S diffusion along the coherent interface of Cu(111) with two sheets of h-BN, matched at 1:1 surface cells, rotated by 0°, BN strained by 0.7% and 0.7% | RPBE+D4 (remark: the same calculation in r2SCAN missed its lab check; an idealized interface) | migration barrier of the pair of substitutional S and a vacancy on Cu sites (along [-101]) 0.63 eV | migration barrier of the pair of substitutional S and a vacancy on Cu sites (along [1-21]) 0.63 eV | migration barrier of the S interstitial or interstitialcy (along [-101]) 0.04 eV | migration barrier of the S interstitial or interstitialcy (along [1-21]) 0.04 eV